Computed values

| Formula | System | Theory | Remark | Solute-to-nearest-Mo distance for the S solute [Å] | Solute-to-nearest-Ti distance for the S solute [Å] | Solute-to-nearest-Si distance for the S solute [Å] | Solute-to-nearest-N distance for the S solute [Å] | Bader charge on the S solute atom [e] | Voronoi volume of the S solute [Å^3] |
|---|---|---|---|---|---|---|---|---|---|
| S substituting for Si at the coincidence interface of tetragonal MoSi2(110) with TiN(001) | most stable site, one solute atom per 1.06 nm², matched at 6:12 surface cells, rotated by 1.7°, TiN strained by 2.7% and -3.8% | r²SCAN | an idealized interface, with no sites tried inside the TiN | 2.47 | 2.55 | 2.60 | 3.19 | -0.98 | 14.3 |